{"formula": "BaPt2Sb2", "sg": "P21/m", "xc": "DFT-r2SCAN", "CIE L*": 72, "a*": 3, "b* value": 9, "C* value in CIELAB color space": 10}
{"formula": "HfLa3P5", "sg": "#193", "xc": "DFT-r2SCAN", "CIE L*": 71, "a*": 0.00, "b* value": 1, "C* value in CIELAB color space": 1}